First-principles data

compound	case	functional	remark	result
reaction Al(CH3CH(CH2)CH3)2(CH3)* → Al(CH3CH(CH2)CH3)2* + CH3* on Al-terminated Al3Ti(110)	-	harmonic transition-state theory on optB88-vdW//rev-vdW-DF2	the same calculation in rev-vdW-DF2 missed its lab check on barriers; no saddle, as the path falls straight to the products; further bonds break past the saddle	log10 of the forward rate constant in s⁻¹ (200 °C) 12.4; log10 of the forward rate constant in s⁻¹ (300 °C) 12.4; log10 of the forward rate constant in s⁻¹ (400 °C) 12.4; log10 of the backward rate constant in s⁻¹ (300 °C, per site at unit coverages) 8.5; log10 of the reaction probability per collision from the gas (300 °C) 0.0
the reaction CH3NC(CH3)N* → CH3C(N)NCH2* + H* on Cu(111)	-	harmonic transition-state theory on r2SCAN+rVV10//rev-vdW-DF2	the same calculation in rev-vdW-DF2 missed its lab check on barriers	log10 of the forward rate constant in s⁻¹ (200 °C) 1.4; log10 of the forward rate constant in s⁻¹ (300 °C) 3.3; log10 of the forward rate constant in s⁻¹ (400 °C) 4.7; log10 of the backward rate constant in s⁻¹ (300 °C, per site at unit coverages) 8.7
the reaction HfCl* + H* → Hf* + HCl* on Si-terminated HfSi(210) (axes b < c < a)	-	harmonic transition-state theory on r2SCAN+rVV10//rev-vdW-DF2	the same calculation in rev-vdW-DF2 missed its lab check on barriers; freeing the products takes more than this barrier; no saddle, and the path may rise further; a reactant or product has no intact minimum	log10 of the forward rate constant in s⁻¹ (200 °C, per site at unit coverages) -15.7; log10 of the forward rate constant in s⁻¹ (300 °C, per site at unit coverages) -10.4; log10 of the forward rate constant in s⁻¹ (400 °C, per site at unit coverages) -6.7
the reaction Al(CH3CH(CH2)CH3)Br* → AlBr* + CH3CH(CH2)CH3* on Al-terminated γ-TiAl(110)	-	harmonic transition-state theory on RPBE//rev-vdW-DF2	-	log10 of the forward rate constant in s⁻¹ (200 °C) 7.7; log10 of the forward rate constant in s⁻¹ (300 °C) 8.5; log10 of the forward rate constant in s⁻¹ (400 °C) 9.0; log10 of the backward rate constant in s⁻¹ (300 °C, per site at unit coverages) 10.2
fragmentation of a C6 chain adsorbed on Si-terminated NiSi<sub>2</sub>(111) into surface-bound CCCCC and adsorbed atomic carbon	chain-C6: a chain of bare carbon atoms	harmonic transition-state theory on RPBE//rev-vdW-DF2	the surface itself rearranges; no saddle, and the path may rise further	log10 of the forward rate constant in s⁻¹ (200 °C) -2.7; log10 of the forward rate constant in s⁻¹ (300 °C) 0.1; log10 of the forward rate constant in s⁻¹ (400 °C) 2.2; log10 of the backward rate constant in s⁻¹ (300 °C, per site at unit coverages) 10.7
the reaction Ru(chd)(CO)3* → Ru(cyclo[CH2CHCHCHCHCH])(CO)3* + H* on Ru(0001) precovered with 7.5 H per nm²	1.59 nm² cell, chd: 1,3-cyclohexadiene	harmonic transition-state theory on RPBE//rev-vdW-DF2	may be too fast, as any rise to the separated fragments isn't counted	log10 of the forward rate constant in s⁻¹ (200 °C) 5.9; log10 of the forward rate constant in s⁻¹ (300 °C) 7.4; log10 of the forward rate constant in s⁻¹ (400 °C) 8.5; log10 of the reaction probability per collision from the gas (300 °C, if the layer doesn't block it) -5.6
HCOOH(a) → CHOH(a) + O(a) on the Rh(111) surface with a preadsorbed chlorine density of 6.0 atoms/nm²	1.01 nm² cell	harmonic transition-state theory on optB88-vdW//rev-vdW-DF2	the same calculation in rev-vdW-DF2 missed its lab check on clean surfaces' barriers	log10 of the forward rate constant in s⁻¹ (200 °C) -4.2; log10 of the forward rate constant in s⁻¹ (300 °C) -1.4; log10 of the forward rate constant in s⁻¹ (400 °C) 0.6; log10 of the backward rate constant in s⁻¹ (300 °C, per site at unit coverages) 5.8; log10 of the reaction probability per collision from the gas (300 °C, if the layer doesn't block it) -11.7
SiH<sub>2</sub>I* dissociation to SiHI* and H* on Mo/Si-terminated t-MoSi<sub>2</sub>(110)	-	harmonic transition-state theory on optB88-vdW//rev-vdW-DF2	the same calculation in rev-vdW-DF2 missed its lab check on barriers	log10 of the forward rate constant in s⁻¹ (200 °C) 10.0; log10 of the forward rate constant in s⁻¹ (300 °C) 10.6; log10 of the forward rate constant in s⁻¹ (400 °C) 10.9; log10 of the backward rate constant in s⁻¹ (300 °C, per site at unit coverages) 11.5
elementary step Al(C<sub>2</sub>H<sub>5</sub>)<sub>2</sub>F* → Al(C<sub>2</sub>H<sub>5</sub>)<sub>2</sub>* + F* at the Al/Rh-terminated (110) surface of RhAl	-	harmonic transition-state theory on r2SCAN+rVV10//rev-vdW-DF2	the same calculation in rev-vdW-DF2 missed its lab check on barriers	log10 of the forward rate constant in s⁻¹ (200 °C) 2.9; log10 of the forward rate constant in s⁻¹ (300 °C) 4.9; log10 of the forward rate constant in s⁻¹ (400 °C) 6.3; log10 of the backward rate constant in s⁻¹ (300 °C, per site at unit coverages) 11.1; log10 of the reaction probability per collision from the gas (300 °C) 0.0
cyclo[CH(SiH<sub>3</sub>)CHCHCHCH]* -> (Cp)* + SiH<sub>3</sub>* on Si-terminated CoSi<sub>2</sub>(111)	-	harmonic transition-state theory on optB88-vdW//rev-vdW-DF2	the same calculation in rev-vdW-DF2 missed its lab check on barriers	log10 of the forward rate constant in s⁻¹ (200 °C) 1.7; log10 of the forward rate constant in s⁻¹ (300 °C) 3.8; log10 of the forward rate constant in s⁻¹ (400 °C) 5.2; log10 of the backward rate constant in s⁻¹ (300 °C, per site at unit coverages) -1.2; log10 of the reaction probability per collision from the gas (300 °C) -7.8
reaction CpH* → (Cp)* + H* on Si-terminated IrSi(011) (axes b < a < c)	-	harmonic transition-state theory on r2SCAN+rVV10//rev-vdW-DF2	the same calculation in rev-vdW-DF2 missed its lab check on barriers	log10 of the forward rate constant in s⁻¹ (200 °C) 3.9; log10 of the forward rate constant in s⁻¹ (300 °C) 5.6; log10 of the forward rate constant in s⁻¹ (400 °C) 6.8; log10 of the backward rate constant in s⁻¹ (300 °C, per site at unit coverages) 7.1; log10 of the reaction probability per collision from the gas (300 °C) 0.0
elementary step SiF<sub>2</sub>CH<sub>3</sub>* → CH<sub>3</sub>* + SiF<sub>2</sub>* on Ni-terminated δ-phase Ni<sub>2</sub>Si(100) (b < a < c setting)	-	harmonic transition-state theory on r2SCAN+rVV10//rev-vdW-DF2	the same calculation in rev-vdW-DF2 missed its lab check on barriers; no saddle was found on the path	log10 of the forward rate constant in s⁻¹ (200 °C) 7.4; log10 of the forward rate constant in s⁻¹ (300 °C) 8.6; log10 of the forward rate constant in s⁻¹ (400 °C) 9.5; log10 of the backward rate constant in s⁻¹ (300 °C, per site at unit coverages) 11.3
CoCl(ads) → Co(ads) + Cl(ads) on mixed Al/Co-terminated CoAl(110)	-	harmonic transition-state theory on RPBE//rev-vdW-DF2	the program warned about an electronic state	log10 of the forward rate constant in s⁻¹ (200 °C) 4.2; log10 of the forward rate constant in s⁻¹ (300 °C) 5.6; log10 of the forward rate constant in s⁻¹ (400 °C) 6.6
SiHOC(CH<sub>3</sub>)(CHC(CH<sub>3</sub>)(O))* → acac* + SiH* on Mo(110)	acac: acetylacetonate	harmonic transition-state theory on rev-vdW-DF2	this method missed its lab check on barriers	log10 of the forward rate constant in s⁻¹ (200 °C) 12.6; log10 of the forward rate constant in s⁻¹ (300 °C) 12.6; log10 of the forward rate constant in s⁻¹ (400 °C) 12.7; log10 of the backward rate constant in s⁻¹ (300 °C, per site at unit coverages) 5.4
reaction Ti(NH3)(Cp)* → Ti(NH2)(Cp)* + H* on N/Ti-terminated TiN(100)	-	harmonic transition-state theory on r2SCAN+rVV10//rev-vdW-DF2	the same calculation in rev-vdW-DF2 missed its lab check on barriers	log10 of the forward rate constant in s⁻¹ (200 °C) 9.6; log10 of the forward rate constant in s⁻¹ (300 °C) 10.0; log10 of the forward rate constant in s⁻¹ (400 °C) 10.3; log10 of the backward rate constant in s⁻¹ (300 °C, per site at unit coverages) 0.8
dissociation of adsorbed Al(C<sub>2</sub>H<sub>5</sub>)<sub>3</sub>I into adsorbed Al(C<sub>2</sub>H<sub>5</sub>)<sub>2</sub>I and C<sub>2</sub>H<sub>5</sub> on the Al-terminated Al<sub>3</sub>Ta(110) surface	-	harmonic transition-state theory on optB88-vdW//rev-vdW-DF2	the same calculation in rev-vdW-DF2 missed its lab check on barriers; the saddle is mainly another motion than the bond's breaking	log10 of the forward rate constant in s⁻¹ (200 °C) 8.6; log10 of the forward rate constant in s⁻¹ (300 °C) 9.4; log10 of the forward rate constant in s⁻¹ (400 °C) 9.9; log10 of the backward rate constant in s⁻¹ (300 °C, per site at unit coverages) 5.4
H<sub>2</sub>_ad → 2 H_ad on Ir(211)	-	harmonic transition-state theory on RPBE//rev-vdW-DF2	it probably has a faster way to split; the saddle is mainly another motion than the bond's breaking	log10 of the forward rate constant in s⁻¹ (200 °C) 9.0; log10 of the forward rate constant in s⁻¹ (300 °C) 9.4; log10 of the forward rate constant in s⁻¹ (400 °C) 9.6; log10 of the backward rate constant in s⁻¹ (300 °C, per site at unit coverages) 0.9; log10 of the reaction probability per collision from the gas (300 °C) -2.9
H atom transfer from adsorbed CH<sub>3</sub>C(CH)CH<sub>2</sub> to the Al-terminated RuAl(100) surface, leaving CH<sub>3</sub>C(C)CH<sub>2</sub>*	-	harmonic transition-state theory on rev-vdW-DF2	this method missed its lab check on barriers	log10 of the forward rate constant in s⁻¹ (200 °C) 2.9; log10 of the forward rate constant in s⁻¹ (300 °C) 4.6; log10 of the forward rate constant in s⁻¹ (400 °C) 5.8; log10 of the backward rate constant in s⁻¹ (300 °C, per site at unit coverages) 7.3
the reaction cyclo[CH(SiI2)CHCHCHCH]* → (Cp)* + SiI2* on Si-terminated MnP-type RhSi(011) (axes b < a < c)	-	harmonic transition-state theory on optB88-vdW//rev-vdW-DF2	the same calculation in rev-vdW-DF2 missed its lab check on barriers	log10 of the forward rate constant in s⁻¹ (200 °C) 2.9; log10 of the forward rate constant in s⁻¹ (300 °C) 4.8; log10 of the forward rate constant in s⁻¹ (400 °C) 6.1; log10 of the backward rate constant in s⁻¹ (300 °C, per site at unit coverages) 8.4
surface reaction CHCCHC(ads) + O(ads) → CCHCC(ads) + OH(ads) on Co(0001)	-	harmonic transition-state theory on RPBE//rev-vdW-DF2	-	log10 of the forward rate constant in s⁻¹ (200 °C, per site at unit coverages) -2.2; log10 of the forward rate constant in s⁻¹ (300 °C, per site at unit coverages) 0.5; log10 of the forward rate constant in s⁻¹ (400 °C, per site at unit coverages) 2.5; log10 of the backward rate constant in s⁻¹ (300 °C, per site at unit coverages) 5.8
surface reaction BH<sub>3</sub>(ads) + Cl(ads) → BH<sub>2</sub>(ads) + HCl(ads) on Ni(111)	-	harmonic transition-state theory on rev-vdW-DF2	this method missed its lab check on barriers; probably too high; only an estimate, as no saddle converged	log10 of the forward rate constant in s⁻¹ (200 °C, per site at unit coverages) -2.3; log10 of the forward rate constant in s⁻¹ (300 °C, per site at unit coverages) 1.1; log10 of the forward rate constant in s⁻¹ (400 °C, per site at unit coverages) 3.4; log10 of the backward rate constant in s⁻¹ (300 °C, per site at unit coverages) 12.1
reaction NbH3(cyclo[CCHCHCHCH])(Cp)* → NbH3(Cp)* + cyclo[CCHCHCHCH]* on Si-terminated NbSi2(10-12)	-	harmonic transition-state theory on RPBE//rev-vdW-DF2	-	log10 of the forward rate constant in s⁻¹ (200 °C) 4.1; log10 of the forward rate constant in s⁻¹ (300 °C) 5.9; log10 of the forward rate constant in s⁻¹ (400 °C) 7.1
transfer of one CH<sub>3</sub>C(CH<sub>2</sub>)CH<sub>3</sub> ligand from adsorbed Sc(CH<sub>3</sub>C(CH<sub>2</sub>)CH<sub>3</sub>)Cl<sub>2</sub> onto the Al/Sc-terminated Al<sub>3</sub>Sc(111) surface to leave adsorbed ScCl<sub>2</sub>	-	harmonic transition-state theory on optB88-vdW//rev-vdW-DF2	the same calculation in rev-vdW-DF2 missed its lab check on barriers; only an estimate, as no saddle converged	log10 of the forward rate constant in s⁻¹ (200 °C) 7.3; log10 of the forward rate constant in s⁻¹ (300 °C) 8.3; log10 of the forward rate constant in s⁻¹ (400 °C) 9.0; log10 of the backward rate constant in s⁻¹ (300 °C, per site at unit coverages) 11.7
surface step NH<sub>3</sub>* + F* → NH<sub>2</sub>* + HF* on the Al/Ir-terminated (110) face of IrAl	-	harmonic transition-state theory on RPBE//rev-vdW-DF2	a lower minimum lies just before the saddle	log10 of the forward rate constant in s⁻¹ (200 °C, per site at unit coverages) -0.5; log10 of the forward rate constant in s⁻¹ (300 °C, per site at unit coverages) 1.6; log10 of the forward rate constant in s⁻¹ (400 °C, per site at unit coverages) 3.1